Simulation summary

[HSE] SrAl2P2 in No. 194: computed VBM–CBM gap = 0.68 eV
[PBEsol+DMFT] TaCo2As2 in No. 164, with the lattice vectors of TaCo2P2: computed VBM–CBM gap = 0.00 eV
[HSE] MnCo2Sn3 in No. 65, (100) plane strained biaxially by +1% (remark: doubtful: it relaxed to a cell whose proportions differ from the given one's by over 8%): computed VBM–CBM gap = 0.00 eV
[rVV10] Y2H2SeS3 in No. 6, +0.75% uniaxial strain parallel to [010]: computed VBM–CBM gap = 1.92 eV